crystal & symmetry & functional & remark & ⟨v$_{F}$⟩ [10⁵ m/s] \\
\hline
cubic ZnScAl$_{2}$ & F$\bar{4}$3m & r²SCAN & doubtful & 6.673 \\
tetragonal SnCd$_{2}$Mg & P4/mmm & LAK & doubtful & 11.51 \\